## AbA BaB AcA CaC stacking configuration of 4-layer MoS$_{2}$, stacking notation starts at the bottom, capitals mark anions
r2SCAN+rVV10 results
lattice parameter fixed to that of the isolated monolayer: 3.171 angstrom

## 4-layer stack of H-MoTe2 in AbA BcB CbC BaB stacking, stacking notation starts at the bottom, capitals mark anions
r2SCAN+rVV10 results
lattice parameter fixed to that of the isolated monolayer: 3.536 angstrom

## 5-layer stack of WS2 in AbA CaC BcB CbC BcB stacking, stacking notation starts at the bottom, capitals mark anions
rev-vdW-DF2 results
remark: not checked against measurements
lattice parameter fixed to that of the isolated monolayer: 3.170 angstrom
E$_{b}$ per interface: 22.71 meV Å⁻²
electrostatic potential difference (vacuum above minus vacuum below): 122.3 mV
out-of-plane 2D polarization (positive upward): 1.083 pC/m

## 5-layer stack of BN in Ab Bc Ab Ba Cb stacking, stacking notation starts at the bottom, capitals mark anions
rev-vdW-DF2 results
remark: not checked against measurements
lattice parameter fixed to that of the isolated monolayer: 2.509 angstrom
E$_{b}$ per interface: 21.27 meV Å⁻²
electrostatic potential difference (vacuum above minus vacuum below): -142.9 mV
out-of-plane 2D polarization (positive upward): -1.265 pC/m